Simulation summary

Calculations on the Mg atom at the [1-100]-axis symmetric tilt grain boundary on the (11-23) plane of hcp Ru (optimal segregation site, A = 0.83 nm² per solute atom) with r²SCAN yield a minimum Mg-Ru distance from the solute of 2.69 Å, a q_Bader of the Mg solute of 1.60 e and a Mg solute Voronoi volume of 16.1 Å³.